DFT results

PET-OMat-S (machine-learned potential) gives Cu4TiTe4 [I-42m, no. 121] an elastic stiffness c44 of 28.35 GPa, a Poisson's ratio ν_H in the Hill approximation of 0.297, a polycrystalline longitudinal elastic wave velocity v_l of 3.696 km/s, a transverse wave speed c_T in a polycrystalline solid of 1.984 km/s and a Debye temperature derived from elastic moduli of 228.2 K.
PET-OMAD-S (machine-learned potential) predicts that 4H-SiC [P63mc] (started as P63mc) has an elastic stiffness c44 of 148.3 GPa, a Poisson's ratio ν_H in the Hill approximation of 0.175, a Vickers hardness H_V from an empirical formula of 26.71 GPa, a polycrystalline longitudinal elastic wave velocity v_l of 11.81 km/s, a transverse wave speed c_T in a polycrystalline solid of 7.416 km/s and a Debye temperature derived from elastic moduli of 1115 K. In experiments on it, the C44 is 169 GPa (hexagonal (4H, 6H), single crystal, one value given for both 4H and 6H), the Poisson's ratio is 0.14 (4H, single crystal, 298 K), the Knoop hardness is 24.26 GPa (4-layer polytype, ceramic, 300 g load, mixed 4H/6H, powder with 0.6 wt% O), the longitudinal speed of sound is 13.5 km/s (4H) and the Debye temperature is 1300 K (4H, 300 K). In experiments on SiC (phase not stated), the transverse speed of sound is 7.2 km/s (ceramic, armour-grade tile, density 3.155 g/cm3, ultrasonic).
HSE06 predicts that IrRhCdAl [F-43m, no. 216] has an elastic stiffness c44 of 89.80 GPa, a Poisson's ratio ν_H in the Hill approximation of 0.321, a polycrystalline longitudinal elastic wave velocity v_l of 5.043 km/s, a transverse wave speed c_T in a polycrystalline solid of 2.589 km/s and a Debye temperature derived from elastic moduli of 351.6 K.
PET-OMat-S (machine-learned potential) predicts that Zn2InAl3O8 [R-3m, no. 166] has an elastic stiffness c44 of 70.62 GPa, a Poisson's ratio ν_H in the Hill approximation of 0.285, a polycrystalline longitudinal elastic wave velocity v_l of 7.373 km/s, a transverse wave speed c_T in a polycrystalline solid of 4.041 km/s and a Debye temperature derived from elastic moduli of 610.5 K.
MACE-MPA-0 (machine-learned potential) gives AuIn2SnBi [P3m1] an elastic stiffness c44 of 15.84 GPa, a Poisson's ratio ν_H in the Hill approximation of 0.386, a polycrystalline longitudinal elastic wave velocity v_l of 2.561 km/s, a transverse wave speed c_T in a polycrystalline solid of 1.103 km/s and a Debye temperature derived from elastic moduli of 121.7 K.
PET-OMAD-S (machine-learned potential) predicts that Nb2W4Mo3 [P-3m1, no. 164] has an elastic stiffness c44 of 98.36 GPa, a Poisson's ratio ν_H in the Hill approximation of 0.337, a polycrystalline longitudinal elastic wave velocity v_l of 5.162 km/s, a transverse wave speed c_T in a polycrystalline solid of 2.561 km/s and a Debye temperature derived from elastic moduli of 340.1 K.
SevenNet-l3i5 (machine-learned potential) gives Sn4GeSi3 [R3m, no. 160] an elastic stiffness c44 of 13.02 GPa, a Poisson's ratio ν_H in the Hill approximation of 0.373, a Vickers hardness H_V from an empirical formula of 2.429 GPa, a polycrystalline longitudinal elastic wave velocity v_l of 4.111 km/s, a transverse wave speed c_T in a polycrystalline solid of 1.849 km/s and a Debye temperature derived from elastic moduli of 204.8 K.
PET-MAD-S 1.6 (machine-learned potential) predicts that ScTiN2 [R-3m] has an elastic stiffness c44 of 181.2 GPa, a Poisson's ratio ν_H in the Hill approximation of 0.205, a polycrystalline longitudinal elastic wave velocity v_l of 9.729 km/s, a transverse wave speed c_T in a polycrystalline solid of 5.926 km/s and a Debye temperature derived from elastic moduli of 894.2 K.